Computed values

Mo$_6$WTa$_2$ (No. 12); r2SCAN (remark: metallic, and in good metals electrons carry most of the heat); K/μ: 2.27; longitudinal speed of sound: 5.70 km/s; shear wave velocity: 3.00 km/s; average sound velocity: 3.36 km/s; Debye temp.: 396 K; minimum lattice thermal conductivity: 1.0 W/(m K)
MnBiRbI$_6$ (No. 149); r2SCAN+U+rVV10; V/N: 44.4 Å3/atom
NaTlMg2F6 (P4/mmm); r2SCAN; m$_h$* (ab plane): 0.92 m₀
GaAgI$_4$ (No. 82); r2SCAN+rVV10; m$_h$* (ab plane): 1.4 m₀; hole effective mass along c: 1.4 m₀